At the hybrid DFT (HSE06) level, the (101) surface of CaRuB [P4/nmm] (10.6 Å film) shows a calculated band gap Eg of 0.00 eV.
According to r2SCAN+SOC, HfTiSi4 [Pmma] has an average DOS within approximately ±0.4 eV of the Fermi level of 0.255 states/eV per atom.